Relaxed structures from a DFT study of CH2CH2I adsorbed on Ru(0001) precovered with 4.9 C2H5 per nm²

They can include metastable forms and reference structures, such as a clean host or a free molecule. Learned potentials proposed many of the starting structures, and made any amorphous part.

A slab (C10H25Ru64), relaxed in rev-vdW-DF2 with the first 32 atoms held:
99
Lattice="10.8425 0 0 -5.4212 9.3898 0 0 0 25" pbc="T T F"
Ru 0 1.565 6
Ru 2.711 1.565 6
Ru 5.421 1.565 6
Ru 8.132 1.565 6
Ru -1.355 3.912 6
Ru 1.355 3.912 6
Ru 4.066 3.912 6
Ru 6.777 3.912 6
Ru -2.711 6.26 6
Ru 0 6.26 6
Ru 2.711 6.26 6
Ru 5.421 6.26 6
Ru -4.066 8.607 6
Ru -1.355 8.607 6
Ru 1.355 8.607 6
Ru 4.066 8.607 6
Ru 1.355 0.783 8.138
Ru 4.066 0.783 8.138
Ru 6.777 0.783 8.138
Ru 9.487 0.783 8.138
Ru 0 3.13 8.138
Ru 2.711 3.13 8.138
Ru 5.421 3.13 8.138
Ru 8.132 3.13 8.138
Ru -1.355 5.477 8.138
Ru 1.355 5.477 8.138
Ru 4.066 5.477 8.138
Ru 6.777 5.477 8.138
Ru -2.711 7.825 8.138
Ru 0 7.825 8.138
Ru 2.711 7.825 8.138
Ru 5.421 7.825 8.138
Ru -2.706 6.266 10.25
Ru -4.049 8.586 10.246
Ru 4.061 8.598 10.25
Ru -0.004 1.558 10.259
Ru 2.724 1.575 10.274
Ru 5.414 1.563 10.28
Ru 8.143 1.551 10.266
Ru -1.353 3.912 10.273
Ru 1.377 3.912 10.258
Ru 4.065 3.907 10.259
Ru 6.784 3.924 10.277
Ru 0.019 6.253 10.267
Ru 2.696 6.254 10.271
Ru 5.44 6.259 10.28
Ru -1.358 8.611 10.284
Ru 1.362 8.61 10.271
Ru 1.36 0.76 12.308
Ru 4.064 0.794 12.334
Ru 6.752 0.764 12.316
Ru 5.436 3.147 12.344
Ru 8.152 3.084 12.337
Ru 0.02 3.16 12.286
Ru -1.386 5.476 12.31
Ru 4.04 5.499 12.315
Ru 5.413 7.836 12.337
Ru 2.723 7.853 12.299
Ru 9.437 0.832 12.374
Ru 2.688 3.124 12.382
Ru 6.719 5.426 12.385
Ru 1.29 5.541 12.387
Ru -2.771 7.836 12.377
Ru -0.007 7.808 12.353
C -3.969 8.492 14.07
H 1.326 0.237 14.231
C 5.945 4.594 14.239
H 5.766 8.143 14.199
C 8.89 1.78 14.261
H 8.474 2.861 14.259
H 5.655 3.472 14.255
C 0.649 6.466 14.257
H 0.254 7.559 14.268
H 3.913 5.553 14.402
C 2.328 2.954 14.508
H -1.337 5.513 14.523
H 6.946 0.811 14.668
H 1.283 2.607 14.65
H 3.483 1.089 14.762
H -0.99 1.948 14.78
H 6.871 4.553 14.842
H 1.589 6.599 14.824
H 2.353 3.978 14.915
C 4.849 5.343 14.994
C 7.942 0.964 15.145
C -0.362 5.646 15.06
C 3.276 2.043 15.291
H 0.022 4.639 15.277
H 5.203 6.324 15.338
H 2.932 9.353 15.344
H -3.284 6.891 15.38
C -3.294 7.989 15.361
H -2.251 8.332 15.417
H 4.255 2.515 15.455
H 4.483 4.775 15.868
H -0.629 6.134 16.017
H 7.746 1.464 16.114
H 2.866 1.773 16.283
H -3.823 8.351 16.262

A slab (C10H25Ru64), relaxed in rev-vdW-DF2 with the first 32 atoms held:
99
Lattice="10.8425 0 0 -5.4212 9.3898 0 0 0 25" pbc="T T F"
Ru 0 1.565 6
Ru 2.711 1.565 6
Ru 5.421 1.565 6
Ru 8.132 1.565 6
Ru -1.355 3.912 6
Ru 1.355 3.912 6
Ru 4.066 3.912 6
Ru 6.777 3.912 6
Ru -2.711 6.26 6
Ru 0 6.26 6
Ru 2.711 6.26 6
Ru 5.421 6.26 6
Ru -4.066 8.607 6
Ru -1.355 8.607 6
Ru 1.355 8.607 6
Ru 4.066 8.607 6
Ru 1.355 0.783 8.138
Ru 4.066 0.783 8.138
Ru 6.777 0.783 8.138
Ru 9.487 0.783 8.138
Ru 0 3.13 8.138
Ru 2.711 3.13 8.138
Ru 5.421 3.13 8.138
Ru 8.132 3.13 8.138
Ru -1.355 5.477 8.138
Ru 1.355 5.477 8.138
Ru 4.066 5.477 8.138
Ru 6.777 5.477 8.138
Ru -2.711 7.825 8.138
Ru 0 7.825 8.138
Ru 2.711 7.825 8.138
Ru 5.421 7.825 8.138
Ru 6.785 3.899 10.234
Ru 0.006 1.554 10.255
Ru 2.731 1.576 10.265
Ru 5.44 1.555 10.273
Ru 8.131 1.562 10.272
Ru -1.364 3.915 10.268
Ru 1.38 3.91 10.264
Ru 4.059 3.925 10.251
Ru 0.008 6.244 10.267
Ru -2.689 6.263 10.268
Ru 2.708 6.251 10.253
Ru 5.411 6.267 10.269
Ru -4.048 8.593 10.287
Ru -1.354 8.61 10.268
Ru 1.376 8.616 10.267
Ru 4.079 8.592 10.317
Ru 1.396 0.812 12.317
Ru 4.096 0.779 12.321
Ru 6.769 0.781 12.321
Ru 9.471 0.796 12.341
Ru 5.421 3.111 12.32
Ru -0.026 3.184 12.298
Ru 6.782 5.448 12.291
Ru -1.357 5.482 12.317
Ru 0.01 7.806 12.334
Ru 2.714 7.799 12.347
Ru 2.7 3.078 12.384
Ru 8.198 3.081 12.366
Ru 4.137 5.416 12.376
Ru 1.351 5.542 12.368
Ru -2.752 7.816 12.39
Ru 5.46 7.824 12.364
C 9.301 2.4 14.111
C 5.318 4.738 14.064
C 1.248 6.863 14.103
H 9.562 1.276 14.234
H 5.488 3.598 14.206
H 6.405 5.117 14.17
H 0.427 7.686 14.204
H 1.376 1.383 14.263
C 2.218 2.162 14.289
H -0.533 2.901 14.289
H 2.193 7.473 14.324
H 6.073 7.604 14.361
C -3.658 7.878 14.353
H 3.921 0.772 14.608
H -3.66 8.911 14.722
H 1.709 2.976 14.834
C 3.353 1.578 15.131
H -2.799 5.973 15.075
H 7.498 2.182 15.322
H -0.011 5.532 15.276
C 0.99 5.985 15.341
H 4.088 2.348 15.405
C 8.459 2.717 15.361
H 8.244 3.793 15.428
H 1.719 5.168 15.414
C 4.652 5.172 15.38
H 4.475 6.258 15.395
C -2.948 7.013 15.403
H 3.681 4.673 15.494
H -1.948 7.43 15.599
H 2.979 1.117 16.066
H 8.986 2.416 16.285
H 5.276 4.912 16.254
H 1.043 6.576 16.274
H -3.5 6.999 16.362

A slab (C10H25Ru64), relaxed in rev-vdW-DF2 with the first 32 atoms held:
99
Lattice="10.8425 0 0 -5.4212 9.3898 0 0 0 25" pbc="T T F"
Ru 0 1.565 6
Ru 2.711 1.565 6
Ru 5.421 1.565 6
Ru 8.132 1.565 6
Ru -1.355 3.912 6
Ru 1.355 3.912 6
Ru 4.066 3.912 6
Ru 6.777 3.912 6
Ru -2.711 6.26 6
Ru 0 6.26 6
Ru 2.711 6.26 6
Ru 5.421 6.26 6
Ru -4.066 8.607 6
Ru -1.355 8.607 6
Ru 1.355 8.607 6
Ru 4.066 8.607 6
Ru 1.355 0.783 8.138
Ru 4.066 0.783 8.138
Ru 6.777 0.783 8.138
Ru 9.487 0.783 8.138
Ru 0 3.13 8.138
Ru 2.711 3.13 8.138
Ru 5.421 3.13 8.138
Ru 8.132 3.13 8.138
Ru -1.355 5.477 8.138
Ru 1.355 5.477 8.138
Ru 4.066 5.477 8.138
Ru 6.777 5.477 8.138
Ru -2.711 7.825 8.138
Ru 0 7.825 8.138
Ru 2.711 7.825 8.138
Ru 5.421 7.825 8.138
Ru -2.706 6.266 10.25
Ru -4.049 8.587 10.247
Ru 4.061 8.598 10.25
Ru -0.003 1.558 10.259
Ru 2.724 1.575 10.274
Ru 5.415 1.563 10.28
Ru 8.143 1.551 10.266
Ru -1.353 3.912 10.273
Ru 1.377 3.912 10.258
Ru 4.065 3.907 10.259
Ru 6.785 3.924 10.278
Ru 0.019 6.252 10.267
Ru 2.696 6.254 10.271
Ru 5.44 6.259 10.28
Ru -1.359 8.611 10.284
Ru 1.362 8.61 10.271
Ru 1.36 0.759 12.309
Ru 4.065 0.794 12.334
Ru 6.751 0.764 12.316
Ru 5.437 3.147 12.344
Ru 8.151 3.083 12.337
Ru 0.02 3.16 12.285
Ru -1.386 5.476 12.31
Ru 4.04 5.499 12.316
Ru 5.413 7.835 12.337
Ru 2.723 7.853 12.299
Ru 9.439 0.832 12.373
Ru 2.688 3.123 12.382
Ru 6.719 5.426 12.385
Ru 1.291 5.541 12.386
Ru -2.771 7.835 12.376
Ru -0.006 7.808 12.352
C -3.97 8.486 14.073
H 1.328 0.23 14.238
C 5.947 4.593 14.238
H 5.765 8.139 14.201
C 8.905 1.784 14.262
H 8.476 2.86 14.259
H 5.657 3.471 14.254
C 0.652 6.467 14.256
H 0.255 7.559 14.267
H 3.916 5.556 14.402
C 2.33 2.948 14.508
H -1.333 5.511 14.525
H 6.976 0.799 14.689
H 1.287 2.597 14.65
H 3.492 1.087 14.759
H -0.972 1.965 14.773
H 6.873 4.549 14.842
H 1.592 6.602 14.822
H 2.351 3.972 14.915
C 4.851 5.342 14.994
C -0.357 5.646 15.06
C 7.973 0.962 15.157
C 3.282 2.04 15.289
H 0.029 4.639 15.277
H 5.206 6.32 15.343
H -3.284 6.877 15.374
C -3.294 7.976 15.361
H -2.251 8.318 15.418
H 2.975 9.355 15.354
H 4.26 2.514 15.454
H 4.482 4.77 15.866
H -0.623 6.133 16.018
H 7.785 1.461 16.127
H 2.874 1.766 16.281
H -3.823 8.332 16.264

A slab (C10H25Ru64), relaxed in rev-vdW-DF2 with the first 32 atoms held:
99
Lattice="10.8425 0 0 -5.4212 9.3898 0 0 0 25" pbc="T T F"
Ru 0 1.565 6
Ru 2.711 1.565 6
Ru 5.421 1.565 6
Ru 8.132 1.565 6
Ru -1.355 3.912 6
Ru 1.355 3.912 6
Ru 4.066 3.912 6
Ru 6.777 3.912 6
Ru -2.711 6.26 6
Ru 0 6.26 6
Ru 2.711 6.26 6
Ru 5.421 6.26 6
Ru -4.066 8.607 6
Ru -1.355 8.607 6
Ru 1.355 8.607 6
Ru 4.066 8.607 6
Ru 1.355 0.783 8.138
Ru 4.066 0.783 8.138
Ru 6.777 0.783 8.138
Ru 9.487 0.783 8.138
Ru 0 3.13 8.138
Ru 2.711 3.13 8.138
Ru 5.421 3.13 8.138
Ru 8.132 3.13 8.138
Ru -1.355 5.477 8.138
Ru 1.355 5.477 8.138
Ru 4.066 5.477 8.138
Ru 6.777 5.477 8.138
Ru -2.711 7.825 8.138
Ru 0 7.825 8.138
Ru 2.711 7.825 8.138
Ru 5.421 7.825 8.138
Ru 8.125 1.55 10.249
Ru 1.371 3.903 10.247
Ru 2.709 6.248 10.248
Ru -0.006 1.557 10.268
Ru 2.728 1.573 10.267
Ru 5.429 1.55 10.271
Ru -1.35 3.914 10.274
Ru 4.055 3.929 10.25
Ru 6.79 3.898 10.261
Ru 0.002 6.247 10.27
Ru -2.69 6.269 10.271
Ru 5.41 6.263 10.269
Ru -4.046 8.59 10.285
Ru -1.357 8.612 10.263
Ru 1.364 8.617 10.264
Ru 4.075 8.595 10.314
Ru 1.379 0.818 12.315
Ru 4.091 0.773 12.319
Ru 5.38 3.121 12.312
Ru 8.147 3.115 12.344
Ru -0.015 3.193 12.296
Ru -1.353 5.453 12.321
Ru 6.771 5.461 12.294
Ru 0.004 7.813 12.333
Ru 2.716 7.776 12.339
Ru 6.81 0.811 12.383
Ru 9.468 0.785 12.353
Ru 2.668 3.079 12.376
Ru 4.131 5.43 12.374
Ru 1.33 5.534 12.367
Ru -2.752 7.827 12.393
Ru 5.455 7.831 12.359
C 7.985 1.498 14.077
C 5.295 4.764 14.076
C 1.241 6.863 14.089
H 9.062 1.081 14.234
H 1.244 1.356 14.212
H 8.17 2.641 14.219
H 5.412 3.621 14.219
H 6.393 5.101 14.18
H 0.429 7.698 14.193
C 2.015 2.212 14.257
H 2.204 7.46 14.291
H 6.101 7.617 14.376
C -3.626 7.863 14.367
H 1.387 2.987 14.738
H -3.598 8.896 14.736
H 3.754 0.955 14.756
H -2.803 5.934 15.084
C 3.123 1.75 15.209
H -0.018 5.57 15.3
C 0.99 6.006 15.344
H 7.144 0.011 15.445
C 7.259 1.103 15.378
H 6.254 1.546 15.41
H 1.705 5.177 15.413
C 4.643 5.24 15.385
H 4.52 6.333 15.389
C -2.925 6.979 15.407
H 3.795 2.577 15.476
H 3.648 4.794 15.501
H -1.912 7.373 15.591
H 2.712 1.334 16.149
H 7.818 1.442 16.269
H 5.25 4.959 16.265
H 1.071 6.607 16.269
H -3.465 6.983 16.373

A slab (C12H29IRu64), relaxed in rev-vdW-DF2 with the first 32 atoms held:
106
Lattice="10.8425 0 0 -5.4212 9.3898 0 0 0 25" pbc="T T F"
Ru 0 1.565 6
Ru 2.711 1.565 6
Ru 5.421 1.565 6
Ru 8.132 1.565 6
Ru -1.355 3.912 6
Ru 1.355 3.912 6
Ru 4.066 3.912 6
Ru 6.777 3.912 6
Ru -2.711 6.26 6
Ru 0 6.26 6
Ru 2.711 6.26 6
Ru 5.421 6.26 6
Ru -4.066 8.607 6
Ru -1.355 8.607 6
Ru 1.355 8.607 6
Ru 4.066 8.607 6
Ru 1.355 0.783 8.138
Ru 4.066 0.783 8.138
Ru 6.777 0.783 8.138
Ru 9.487 0.783 8.138
Ru 0 3.13 8.138
Ru 2.711 3.13 8.138
Ru 5.421 3.13 8.138
Ru 8.132 3.13 8.138
Ru -1.355 5.477 8.138
Ru 1.355 5.477 8.138
Ru 4.066 5.477 8.138
Ru 6.777 5.477 8.138
Ru -2.711 7.825 8.138
Ru 0 7.825 8.138
Ru 2.711 7.825 8.138
Ru 5.421 7.825 8.138
Ru 5.439 1.575 10.247
Ru 6.789 3.899 10.245
Ru 5.435 6.266 10.245
Ru -4.072 8.619 10.25
Ru 2.707 1.546 10.267
Ru 0.021 1.558 10.281
Ru 8.114 1.58 10.274
Ru -1.365 3.901 10.286
Ru 1.352 3.914 10.298
Ru 4.08 3.909 10.268
Ru 0.03 6.249 10.271
Ru 2.704 6.234 10.279
Ru -2.715 6.251 10.272
Ru -1.343 8.608 10.268
Ru 1.355 8.615 10.258
Ru 4.091 8.589 10.252
Ru 1.344 0.749 12.321
Ru 9.5 0.732 12.297
Ru 4.102 0.787 12.32
Ru -0.034 3.127 12.346
Ru 2.731 3.098 12.316
Ru -1.347 5.498 12.315
Ru 4.093 5.49 12.32
Ru 6.765 5.46 12.329
Ru 0.005 7.822 12.318
Ru 2.691 7.819 12.295
Ru -2.716 7.851 12.306
Ru 6.862 0.739 12.382
Ru 5.38 3.072 12.361
Ru 8.185 3.121 12.415
Ru 1.378 5.443 12.423
Ru 5.457 7.77 12.367
C 4.192 2.423 14.085
C 5.484 6.441 14.074
C 2.537 9.32 14.078
H 9.052 0.23 14.221
H 3.069 2.67 14.193
H 6.346 5.664 14.203
H 4.559 5.765 14.219
H 2.627 8.163 14.169
H 4.159 1.283 14.259
C -1.6 3.021 14.318
H -0.477 3.276 14.262
C 1.433 5.11 14.597
I -1.381 7.342 14.589
H 9.281 1.982 14.665
H 1.918 4.138 14.773
H 0.369 4.96 14.835
H 0.977 1.03 15.183
H -2.39 4.886 15.208
H 6.206 0.015 15.387
C 7.262 0.322 15.389
H 5.884 2.886 15.394
C 4.796 3.002 15.375
H 4.572 4.076 15.446
H 3.057 6.341 15.429
C 5.566 7.262 15.374
H -4.341 7.834 15.398
H 4.737 7.981 15.445
H 7.297 1.409 15.521
C -2.149 3.855 15.484
C 1.993 6.12 15.591
H 1.446 7.072 15.564
H 7.768 3.397 15.862
C 1.191 1.485 16.158
H 4.37 2.51 16.267
H -1.438 3.888 16.33
H 5.531 6.613 16.268
H 2.333 9.248 16.263
H 0.649 2.404 16.393
H 1.901 5.728 16.622
H 2.619 0.039 16.764
C 2.072 0.954 17.005
H 2.284 1.411 17.974

A slab (C12H29IRu64), relaxed in rev-vdW-DF2 with the first 32 atoms held:
106
Lattice="10.8425 0 0 -5.4212 9.3898 0 0 0 25" pbc="T T F"
Ru 0 1.565 6
Ru 2.711 1.565 6
Ru 5.421 1.565 6
Ru 8.132 1.565 6
Ru -1.355 3.912 6
Ru 1.355 3.912 6
Ru 4.066 3.912 6
Ru 6.777 3.912 6
Ru -2.711 6.26 6
Ru 0 6.26 6
Ru 2.711 6.26 6
Ru 5.421 6.26 6
Ru -4.066 8.607 6
Ru -1.355 8.607 6
Ru 1.355 8.607 6
Ru 4.066 8.607 6
Ru 1.355 0.783 8.138
Ru 4.066 0.783 8.138
Ru 6.777 0.783 8.138
Ru 9.487 0.783 8.138
Ru 0 3.13 8.138
Ru 2.711 3.13 8.138
Ru 5.421 3.13 8.138
Ru 8.132 3.13 8.138
Ru -1.355 5.477 8.138
Ru 1.355 5.477 8.138
Ru 4.066 5.477 8.138
Ru 6.777 5.477 8.138
Ru -2.711 7.825 8.138
Ru 0 7.825 8.138
Ru 2.711 7.825 8.138
Ru 5.421 7.825 8.138
Ru 1.356 3.916 10.227
Ru 5.433 6.27 10.248
Ru -0.01 1.571 10.261
Ru 2.735 1.561 10.257
Ru 5.437 1.556 10.26
Ru 8.128 1.562 10.289
Ru -1.329 3.91 10.256
Ru 4.081 3.912 10.269
Ru 6.776 3.901 10.273
Ru 0.001 6.241 10.265
Ru -2.707 6.26 10.281
Ru 2.711 6.255 10.266
Ru -4.074 8.591 10.277
Ru -1.357 8.628 10.279
Ru 1.359 8.628 10.264
Ru 4.081 8.594 10.28
Ru 9.476 0.737 12.337
Ru 1.381 0.821 12.286
Ru 8.152 3.14 12.325
Ru 2.667 3.181 12.276
Ru -1.359 5.447 12.344
Ru 4.09 5.465 12.337
Ru 6.78 5.503 12.302
Ru -0.003 7.83 12.294
Ru 2.69 7.81 12.309
Ru 6.739 0.82 12.404
Ru 3.999 0.852 12.374
Ru -0.034 3.17 12.358
Ru 5.388 3.208 12.361
Ru 1.355 5.558 12.366
Ru -2.713 7.841 12.356
Ru 5.402 7.881 12.392
H 1.675 1.323 14.137
C -1.154 3.693 14.118
C 1.379 6.878 14.073
C 2.823 1.284 14.197
H 8.603 3.313 14.234
C 4.947 4.268 14.243
H 0.477 7.572 14.2
H 2.249 7.639 14.166
H 9.635 0.227 14.285
H -1.284 4.817 14.307
H 4.284 5.218 14.252
C 5.028 8.806 14.309
H 3.024 2.357 14.451
C 6.354 0.933 14.554
H 6.841 5.327 14.647
H -4.918 9.357 14.625
H 5.636 0.113 14.709
H 5.791 1.861 14.722
H 4.291 3.565 14.783
I -2.352 7.706 15.02
C 6.147 4.605 15.128
H 6.732 3.701 15.349
H 3.823 7.213 15.266
H -0.454 2.04 15.36
C -0.43 3.139 15.362
H 0.624 3.447 15.371
H 2.218 5.379 15.442
C 1.417 6.133 15.417
C 3.098 0.523 15.465
H 8.22 1.59 15.51
C 4.679 7.866 15.467
C 7.445 0.817 15.611
H 0.462 5.621 15.586
H 2.527 9.232 15.589
H 5.544 7.22 15.669
H 4.099 0.696 15.874
H 5.84 5.059 16.088
H 2.329 0.616 16.247
H -0.901 3.488 16.3
H 1.572 6.832 16.26
H 4.47 8.43 16.395
H 7.012 0.928 16.626

A slab (C12H29IRu64), relaxed in rev-vdW-DF2 with the first 32 atoms held:
106
Lattice="10.8425 0 0 -5.4212 9.3898 0 0 0 25" pbc="T T F"
Ru 0 1.565 6
Ru 2.711 1.565 6
Ru 5.421 1.565 6
Ru 8.132 1.565 6
Ru -1.355 3.912 6
Ru 1.355 3.912 6
Ru 4.066 3.912 6
Ru 6.777 3.912 6
Ru -2.711 6.26 6
Ru 0 6.26 6
Ru 2.711 6.26 6
Ru 5.421 6.26 6
Ru -4.066 8.607 6
Ru -1.355 8.607 6
Ru 1.355 8.607 6
Ru 4.066 8.607 6
Ru 1.355 0.783 8.138
Ru 4.066 0.783 8.138
Ru 6.777 0.783 8.138
Ru 9.487 0.783 8.138
Ru 0 3.13 8.138
Ru 2.711 3.13 8.138
Ru 5.421 3.13 8.138
Ru 8.132 3.13 8.138
Ru -1.355 5.477 8.138
Ru 1.355 5.477 8.138
Ru 4.066 5.477 8.138
Ru 6.777 5.477 8.138
Ru -2.711 7.825 8.138
Ru 0 7.825 8.138
Ru 2.711 7.825 8.138
Ru 5.421 7.825 8.138
Ru 8.131 1.571 10.246
Ru 0.01 1.557 10.281
Ru 2.705 1.556 10.279
Ru 5.443 1.567 10.251
Ru -1.36 3.914 10.276
Ru 1.358 3.926 10.274
Ru 4.074 3.893 10.263
Ru 6.783 3.888 10.277
Ru -2.702 6.249 10.272
Ru 0.006 6.252 10.27
Ru 2.694 6.27 10.262
Ru 5.434 6.267 10.257
Ru -4.054 8.618 10.278
Ru -1.363 8.606 10.261
Ru 1.369 8.602 10.258
Ru 4.053 8.595 10.259
Ru 4.093 0.815 12.324
Ru 9.454 0.782 12.304
Ru -0.007 3.145 12.306
Ru 2.694 3.119 12.299
Ru 4.067 5.448 12.29
Ru -1.347 5.469 12.318
Ru 6.795 5.473 12.291
Ru -2.714 7.821 12.348
Ru 0.034 7.838 12.311
Ru 5.395 7.85 12.311
Ru 1.362 0.801 12.396
Ru 6.715 0.762 12.357
Ru 8.14 3.135 12.401
Ru 5.386 3.213 12.38
Ru 1.342 5.457 12.394
Ru 2.761 7.828 12.384
C 5.576 0.096 14.058
H 4.306 5.3 14.148
H 5.082 8.222 14.144
C 3.924 8.301 14.148
H 4.513 0.56 14.178
C 4.994 4.362 14.193
H -0.086 8.355 14.166
H 9.205 0.026 14.299
C 8.15 3.45 14.542
C 1.341 5.06 14.524
C 1.267 1.007 14.586
H 5.93 4.825 14.57
H 1.516 2.074 14.731
H 1.282 3.967 14.674
H 8.177 4.546 14.696
H 0.208 0.894 14.845
H 7.149 3.134 14.867
H 2.342 5.35 14.87
H 3.423 3.063 15.009
H -0.737 5.504 15.045
I -3.01 7.481 14.972
H -0.611 3.023 15.078
C 4.363 3.541 15.326
C 6.253 0.415 15.399
H 9.102 1.706 15.44
C 9.209 2.801 15.419
C 0.284 5.72 15.397
H 0.387 6.814 15.416
H 6.518 1.476 15.474
C 3.605 7.624 15.495
H 1.759 9.233 15.498
C 2.099 0.264 15.569
H 4.164 6.681 15.586
H 2.541 7.39 15.615
H 3.137 0.606 15.654
H 5.042 2.745 15.655
H 4.138 4.169 16.209
H 5.605 0.156 16.257
H 3.914 8.262 16.343
H 0.348 5.361 16.444
H -1.709 3.158 16.465
H 1.652 0.135 16.566

A slab (C12H29IRu64), relaxed in rev-vdW-DF2 with the first 32 atoms held:
106
Lattice="10.8425 0 0 -5.4212 9.3898 0 0 0 25" pbc="T T F"
Ru 0 1.565 6
Ru 2.711 1.565 6
Ru 5.421 1.565 6
Ru 8.132 1.565 6
Ru -1.355 3.912 6
Ru 1.355 3.912 6
Ru 4.066 3.912 6
Ru 6.777 3.912 6
Ru -2.711 6.26 6
Ru 0 6.26 6
Ru 2.711 6.26 6
Ru 5.421 6.26 6
Ru -4.066 8.607 6
Ru -1.355 8.607 6
Ru 1.355 8.607 6
Ru 4.066 8.607 6
Ru 1.355 0.783 8.138
Ru 4.066 0.783 8.138
Ru 6.777 0.783 8.138
Ru 9.487 0.783 8.138
Ru 0 3.13 8.138
Ru 2.711 3.13 8.138
Ru 5.421 3.13 8.138
Ru 8.132 3.13 8.138
Ru -1.355 5.477 8.138
Ru 1.355 5.477 8.138
Ru 4.066 5.477 8.138
Ru 6.777 5.477 8.138
Ru -2.711 7.825 8.138
Ru 0 7.825 8.138
Ru 2.711 7.825 8.138
Ru 5.421 7.825 8.138
Ru 6.779 3.905 10.234
Ru -4.064 8.615 10.242
Ru 0.025 1.542 10.258
Ru 2.702 1.553 10.269
Ru 5.446 1.572 10.266
Ru 8.114 1.576 10.261
Ru -1.364 3.911 10.264
Ru 1.363 3.917 10.288
Ru 4.078 3.905 10.278
Ru 0.021 6.245 10.293
Ru 2.695 6.238 10.257
Ru -2.718 6.255 10.265
Ru 5.437 6.259 10.272
Ru -1.357 8.604 10.283
Ru 1.353 8.613 10.271
Ru 4.084 8.598 10.266
Ru 1.347 0.734 12.316
Ru 4.063 0.79 12.309
Ru 9.492 0.796 12.31
Ru -0.014 3.107 12.303
Ru 2.734 3.116 12.33
Ru 6.778 5.437 12.337
Ru -1.372 5.483 12.327
Ru 4.077 5.488 12.32
Ru -2.752 7.831 12.334
Ru 0.004 7.823 12.322
Ru 2.726 7.812 12.29
Ru 6.755 0.727 12.398
Ru 5.37 3.095 12.362
Ru 8.187 3.077 12.379
Ru 1.344 5.433 12.415
Ru 5.354 7.807 12.373
C 9.392 2.407 14.067
C 4.218 2.593 14.125
H -0.345 2.788 14.132
C 4.152 7.194 14.079
H 3.037 7.518 14.136
H 9.565 1.253 14.163
H 3.111 2.896 14.23
H 4.047 6.057 14.24
H 0.157 7.736 14.322
H 4.151 1.49 14.354
C 6.639 0.315 14.511
C 1.105 5.414 14.599
I -2.789 6.304 14.584
H 0.026 5.58 14.737
H 7.654 0.036 14.835
H 1.599 6.35 14.9
H 6.406 1.279 14.976
C 0.211 8.665 14.968
H -0.812 9.055 15.042
H 5.996 3.149 15.298
H 1.225 3.314 15.258
C 4.907 3.273 15.326
H 4.724 4.357 15.311
H 1.9 0.317 15.374
C 4.68 7.727 15.421
H 4.691 8.826 15.42
C 8.903 2.76 15.48
H -1.98 3.849 15.611
C 1.543 4.32 15.566
H 5.707 7.39 15.612
H 7.905 2.35 15.671
H 2.631 4.295 15.701
H 0.473 8.217 15.947
H -1.258 2.354 16.249
H 4.531 2.866 16.282
H 4.049 7.387 16.262
C 1.903 0.656 16.416
H 1.107 4.507 16.567
H 1.242 1.491 16.66
H -2.092 8.639 17.109
C 2.668 0.085 17.345
H 2.662 0.425 18.383

A slab (C12H29IRu64), relaxed in rev-vdW-DF2 with the first 32 atoms held:
106
Lattice="10.8425 0 0 -5.4212 9.3898 0 0 0 25" pbc="T T F"
Ru 0 1.565 6
Ru 2.711 1.565 6
Ru 5.421 1.565 6
Ru 8.132 1.565 6
Ru -1.355 3.912 6
Ru 1.355 3.912 6
Ru 4.066 3.912 6
Ru 6.777 3.912 6
Ru -2.711 6.26 6
Ru 0 6.26 6
Ru 2.711 6.26 6
Ru 5.421 6.26 6
Ru -4.066 8.607 6
Ru -1.355 8.607 6
Ru 1.355 8.607 6
Ru 4.066 8.607 6
Ru 1.355 0.783 8.138
Ru 4.066 0.783 8.138
Ru 6.777 0.783 8.138
Ru 9.487 0.783 8.138
Ru 0 3.13 8.138
Ru 2.711 3.13 8.138
Ru 5.421 3.13 8.138
Ru 8.132 3.13 8.138
Ru -1.355 5.477 8.138
Ru 1.355 5.477 8.138
Ru 4.066 5.477 8.138
Ru 6.777 5.477 8.138
Ru -2.711 7.825 8.138
Ru 0 7.825 8.138
Ru 2.711 7.825 8.138
Ru 5.421 7.825 8.138
Ru 4.068 3.93 10.246
Ru -1.356 8.603 10.243
Ru -0.003 1.552 10.28
Ru 2.691 1.558 10.26
Ru 5.441 1.564 10.254
Ru 8.137 1.564 10.256
Ru -1.363 3.902 10.269
Ru 1.362 3.92 10.275
Ru 6.801 3.898 10.278
Ru -2.705 6.254 10.273
Ru 0.016 6.253 10.278
Ru 2.719 6.265 10.251
Ru 5.411 6.254 10.268
Ru -4.058 8.614 10.274
Ru 1.376 8.602 10.273
Ru 4.051 8.602 10.289
Ru 1.325 0.789 12.317
Ru 4.065 0.766 12.294
Ru 9.482 0.785 12.328
Ru 0.028 3.139 12.34
Ru 2.719 3.114 12.316
Ru 5.414 3.151 12.306
Ru -1.358 5.471 12.318
Ru 6.777 5.481 12.32
Ru -2.714 7.829 12.306
Ru 0.013 7.831 12.31
Ru 5.426 7.841 12.325
Ru 6.69 0.748 12.376
Ru 8.132 3.093 12.398
Ru 1.307 5.426 12.367
Ru 4.051 5.394 12.381
Ru 2.725 7.792 12.407
C 5.402 0.137 14.059
H 4.24 0.373 14.085
H 4.928 3.13 14.114
C 4.149 4.001 14.078
H 3.18 3.388 14.224
H 0.244 3.463 14.245
C 0.543 4.579 14.216
H -0.061 8.376 14.187
H -1.503 5.49 14.351
C 3.057 7.989 14.542
C 7.986 3.051 14.562
I -3.933 7.143 14.595
H 6.983 2.635 14.706
H 4.106 7.705 14.712
H 3.026 9.08 14.691
H 1.458 4.528 14.83
H 9.33 1.335 14.919
H 7.926 4.094 14.907
C -0.548 5.362 14.932
H -0.214 6.37 15.191
H 2.256 1.13 15.269
C 8.982 2.262 15.41
C 4.415 4.657 15.45
C 5.762 0.639 15.47
H 4.097 5.703 15.487
H 2.164 6.234 15.504
H 5.497 1.702 15.568
H -0.953 2.832 15.644
C 2.195 7.323 15.608
H 1.16 7.677 15.602
H 6.83 0.534 15.691
H 5.495 4.633 15.658
H -0.897 4.863 15.855
H 5.194 0.089 16.24
C 1.764 1.271 16.237
H 0.695 1.044 16.266
H 3.899 4.114 16.259
H 8.535 1.964 16.379
H 2.597 7.546 16.616
C 2.422 1.698 17.314
H 3.491 1.918 17.286
H 1.921 1.84 18.274
